Task: estimate the DFT-PBEsol result for Sr₂Se₃ (space group I4₁md, tetragonal).
Answer: frequency of the lowest Γ-point optical mode (negative values denote imaginary frequencies) 18.18 1/cm

Task: estimate the MACE-MPA-0 (machine-learned potential) result for copper germanium sulfide (space group Imm2, orthorhombic) (uniaxially strained by -1.5% along [010]).
Answer: frequency of the lowest Γ-point optical mode (negative values denote imaginary frequencies) 70.30 1/cm

Task: estimate the DFT-PBEsol result for NaCsSeO₄ (space group I4̄, tetragonal).
Answer: frequency of the lowest Γ-point optical mode (negative values denote imaginary frequencies) -25.93 1/cm, average electronic part of the relative permittivity 2.170, orientationally averaged refractive index in the long-wavelength limit 1.473 and birefringence (ne − no) -0.007

Task: estimate the PET-OMat-S (machine-learned potential) result for LaNiAl2 (space group Cmcm).
Answer: frequency of the lowest Γ-point optical mode (negative values denote imaginary frequencies) 74.73 1/cm

Task: estimate the DFT-r2SCAN result for LaSeF (space group R-3m).
Answer: frequency of the lowest Γ-point optical mode (negative values denote imaginary frequencies) 26.45 1/cm, lattice thermal conductivity at 300 K, averaged over x, y and z 3.428 W/m-K, lattice thermal conductivity κ⊥ (normal to c) at 300 K 3.715 W/m-K, lattice thermal conductivity κL along c at 300 K 2.855 W/m-K and average lattice thermal conductivity of the isotopically pure crystal at 300 K 3.451 W/m-K

Q: What does DFT-PBEsol give for ordered Ga₀.₄Al₀.₆P₀.₂Sb₀.₈ (space group R3m, rhombohedral) (+3% shear, axes [0001] and [112̄0])?
A: The frequency of the lowest Γ-point optical mode (negative values denote imaginary frequencies) is 35.27 1/cm.

Q: What does MACE-MPA-0+D3(BJ) (machine-learned potential) give for TiZr₂S₃Se₃ (space group P3m1, trigonal) (cell parameters taken from HfZr₂S₃Se₃)?
A: The frequency of the lowest Γ-point optical mode (negative values denote imaginary frequencies) is 18.25 1/cm.

Q: What does MACE-MPA-0 (machine-learned potential) give for ordered CaZn₀.₇₅Hg₀.₂₅As (space group P1, triclinic)?
A: The frequency of the lowest Γ-point optical mode (negative values denote imaginary frequencies) is 36.10 1/cm.

Task: estimate the DFT-r2SCAN result for Cd₂Cu (space group I4/mmm, tetragonal).
Answer: frequency of the lowest Γ-point optical mode (negative values denote imaginary frequencies) 81.30 1/cm

Task: estimate the DFT-PBEsol result for Sr₄OSe₃ (space group P4/mmm, tetragonal).
Answer: frequency of the lowest Γ-point optical mode (negative values denote imaginary frequencies) -137.6 1/cm, average electronic part of the relative permittivity 5.194, orientationally averaged refractive index in the long-wavelength limit 2.279 and birefringence (ne − no) -0.018

Task: estimate the DFT-PBEsol result for MnFeB2 (space group Amm2).
Answer: frequency of the lowest Γ-point optical mode (negative values denote imaginary frequencies) 253.7 1/cm

Task: estimate the PET-MAD-S 1.6 (machine-learned potential) result for titanium(IV) sulfide (space group P4₂/mnm, tetragonal) (P = 6 GPa).
Answer: frequency of the lowest Γ-point optical mode (negative values denote imaginary frequencies) -48.42 1/cm

Q: What does PET-OMat-S (machine-learned potential) give for ordered BaPdTe₀.₇₅Se₀.₂₅ (space group Imm2, orthorhombic) (+1% equibiaxial strain in (010))?
A: The frequency of the lowest Γ-point optical mode (negative values denote imaginary frequencies) is 46.05 1/cm.

Q: What does DFT-HSE06 give for Nb₄B₂SnSe (space group P6̄m2, hexagonal)?
A: The frequency of the lowest Γ-point optical mode (negative values denote imaginary frequencies) is 92.81 1/cm.

Task: estimate the DFT-r2SCAN result for NaLuO₂ (space group P6₃/mmc, hexagonal) (uniaxially strained by +2% along [11̄00]).
Answer: frequency of the lowest Γ-point optical mode (negative values denote imaginary frequencies) 29.47 1/cm, average electronic part of the relative permittivity 3.417 and orientationally averaged refractive index in the long-wavelength limit 1.849

Task: estimate the rigid-ion Morse (force field) result for zinc germanate (space group I4̄2m, tetragonal) (remark: doubtful: it relaxed to a cell whose proportions differ from the given one's by over 8%).
Answer: frequency of the lowest Γ-point optical mode (negative values denote imaginary frequencies) 190.6 1/cm

Q: What does PET-OMat-S (machine-learned potential) give for A-gadolinium(III) oxide?
A: The frequency of the lowest Γ-point optical mode (negative values denote imaginary frequencies) is 97.54 1/cm.

Q: What does PET-MAD-S 1.6+D3(BJ) (machine-learned potential) give for ordered AuGaSe₁.₅Te₀.₅ (space group C2, monoclinic)?
A: The frequency of the lowest Γ-point optical mode (negative values denote imaginary frequencies) is -26.41 1/cm.

Q: What does r2SCAN+rVV10 give for MoN2F4 (space group P-1) (at 1 GPa)?
A: The frequency of the lowest Γ-point optical mode (negative values denote imaginary frequencies) is 35.11 1/cm.

Q: What does DFT-r2SCAN give for Cs₂Pd₂PtSe₄ (space group Fmmm, orthorhombic)?
A: The frequency of the lowest Γ-point optical mode (negative values denote imaginary frequencies) is 45.39 1/cm, the average electronic part of the relative permittivity is 6.420 and the orientationally averaged refractive index in the long-wavelength limit is 2.534.

Task: estimate the DFT-r2SCAN result for ordered Cd₀.₈₇₅Hg₀.₁₂₅Se (space group P3m1, trigonal).
Answer: frequency of the lowest Γ-point optical mode (negative values denote imaginary frequencies) 15.33 1/cm, lattice thermal conductivity at 300 K, averaged over x, y and z 2.330 W/m-K, lattice thermal conductivity κ⊥ (normal to c) at 300 K 2.619 W/m-K, lattice thermal conductivity κL along c at 300 K 1.752 W/m-K and average lattice thermal conductivity of the isotopically pure crystal at 300 K 2.360 W/m-K

Task: estimate the DFT-r2SCAN result for Ba₂La₄SO₇ (space group R3m, rhombohedral) (+3% equibiaxial strain in (0001)).
Answer: frequency of the lowest Γ-point optical mode (negative values denote imaginary frequencies) 52.98 1/cm

Q: What does DFT-PBEsol give for TaTi₃C₄ (space group Pm3̄m, cubic)?
A: The frequency of the lowest Γ-point optical mode (negative values denote imaginary frequencies) is 216.4 1/cm, the λ is 0.374 and the electronic mean free path at T = 300 K is 9.384 nm.

Q: What does PET-MAD-S 1.6 (machine-learned potential) give for Ra₂YMoO₆ (space group Fm3̄m, cubic) (-0.75% equibiaxial strain in (001))?
A: The frequency of the lowest Γ-point optical mode (negative values denote imaginary frequencies) is 65.64 1/cm.